Computed values

Compound; Symmetry; System; Method; Remark; Result
Mg2CoCu3O6; No. 6; spins up-up-down; DFT (PBEsol); -; mean nearest-neighbour distance 1.938 Å
La2NiCd4Ge2; No. 139; on the lattice of La2NiAl4Ge2; DFT (r2SCAN); -; "mean nearest-neighbour distance 2.693 Å; mean Cd-site bond distance (CN = 11) 2.908 Å"
VSi2; I4/mmm; on the lattice of VGe2; DFT (r2SCAN); -; "mean nearest-neighbour distance 2.655 Å; mean Si-site bond distance (CN = 10) 2.691 Å"
Hf2TaS2Se4; No. 156; +1.6% uniaxial strain along [0001], other dimensions held; r²SCAN+rVV10; -; "mean nearest-neighbour distance 2.587 Å; shortest S nearest-neighbour distance 2.512 Å; longest center-to-vertex distance in the S coordination polyhedron 2.526 Å"
CaMnAlIn2; No. 123; on the lattice of BaMnAlIn2; DFT (PBEsol); -; "mean nearest-neighbour distance 2.654 Å; mean Ca-site bond distance (CN = 12) 3.498 Å"
Ag2CdSiSe2Te2; No. 42; +2% biaxial strain in the (001) plane, other dimensions held; hybrid DFT (HSE06); -; "mean nearest-neighbour distance 2.530 Å; shortest Se nearest-neighbour distance 2.313 Å; longest center-to-vertex distance in the Se coordination polyhedron 2.824 Å"
Pb3GeSe4; No. 139; on the lattice of Pb3SnSe4; DFT (r2SCAN); -; "mean nearest-neighbour distance 3.006 Å; mean Ge-site bond distance (CN = 6) 3.013 Å"
Nb4CoPt3Si4; Pm; on the lattice of Nb4CoPt3Ge4; DFT (r2SCAN); -; "mean nearest-neighbour distance 2.506 Å; mean Si-site bond distance (CN = 9) 2.622 Å"
FeCoAl4O8; No. 216; on the lattice of CdCoAl4O8; DFT (r2SCAN); -; "mean nearest-neighbour distance 1.951 Å; mean Fe-site bond distance (CN = 4) 2.006 Å"
Fe4IrGa5; No. 123; on the lattice of Fe4IrAl5; DFT (PBEsol); -; "mean nearest-neighbour distance 2.477 Å; mean first-shell distance at the Ga site 2.638 Å"
PbMgLa2O5; No. 71; on the lattice of BaMgLa2O5; DFT (r2SCAN); -; "mean nearest-neighbour distance 2.290 Å; mean Pb-site bond distance (CN = 10) 3.013 Å"
CrMn2; No. 227; on the lattice of WMn2; DFT (r2SCAN); -; "mean nearest-neighbour distance 2.480 Å; mean Cr-site bond distance (CN = 16) 2.781 Å"
MgLa2CoO6; No. 148; +1.6% uniaxial strain along [0001], other dimensions held; DFT (r2SCAN); -; "mean nearest-neighbour distance 2.009 Å; shortest Co nearest-neighbour distance 1.880 Å; longest center-to-vertex distance in the Co coordination polyhedron 1.880 Å"
Sb2Se2Te; R3m; +0.75% shear strain between [11-20] and [1-100]; HSE06+D3; -; "mean nearest-neighbour distance 2.883 Å; shortest Sb nearest-neighbour distance 2.786 Å; longest center-to-vertex distance in the Sb coordination polyhedron 3.001 Å"
Ti2FeAuCo2Al2; No. 115; +1.5% biaxial strain in the (001) plane, other dimensions held; DFT (PBEsol); -; "mean nearest-neighbour distance 2.548 Å; shortest Al nearest-neighbour distance 2.544 Å; longest center-to-vertex distance in the Al coordination polyhedron 2.971 Å"
LiPtPd2; No. 123; on the lattice of MgPtPd2; DFT (r2SCAN); -; "mean nearest-neighbour distance 2.772 Å; mean Li-site bond distance (CN = 12) 2.779 Å"
Cd2ScPd3; No. 123; on the lattice of Mg2ScPd3; DFT (PBEsol); -; "mean nearest-neighbour distance 2.749 Å; mean Cd-site bond distance (CN = 14) 2.954 Å"
GePt2S4Se2; No. 156; on the lattice of SnPt2S4Se2; r²SCAN+rVV10; -; "mean nearest-neighbour distance 2.459 Å; mean Ge-site bond distance (CN = 6) 2.531 Å"
pyrochlore calcium pyrotantalate; -; +2% biaxial strain in the (001) plane, other dimensions held; hybrid DFT (HSE06); -; "mean nearest-neighbour distance 2.071 Å; shortest Ta nearest-neighbour distance 1.985 Å; longest center-to-vertex distance in the Ta coordination polyhedron 1.999 Å"
Fe2NiZnC; P4/mmm; on the lattice of Fe2NiZnN; DFT (PBEsol); -; "mean nearest-neighbour distance 2.014 Å; mean C-site bond distance (CN = 6) 1.865 Å"
CsMnBr3; P63/mmc; +2% biaxial strain in the (0001) plane, other dimensions held; DFT (PBEsol); not the ground state; "mean nearest-neighbour distance 2.897 Å; shortest Mn nearest-neighbour distance 2.659 Å; longest center-to-vertex distance in the Mn coordination polyhedron 2.659 Å"
ordered MgGeS1.5Se0.5; No. 12; on the lattice of Mg2Mn2S3Se; DFT (PBEsol); -; "mean nearest-neighbour distance 2.574 Å; mean Ge-site bond distance (CN = 6) 2.638 Å"
Cu4Ag2PdIn3Sn2; Pm; +3% uniaxial strain along [001], other dimensions held; DFT (r2SCAN); -; "mean nearest-neighbour distance 2.615 Å; shortest Sn nearest-neighbour distance 2.557 Å; longest center-to-vertex distance in the Sn coordination polyhedron 3.320 Å"
Rb3NbO4; I-42m; +4.5% biaxial strain in the (100) plane, other dimensions held; hybrid DFT (HSE06); -; "mean nearest-neighbour distance 2.251 Å; shortest Rb nearest-neighbour distance 2.865 Å; longest center-to-vertex distance in the Rb coordination polyhedron 2.992 Å"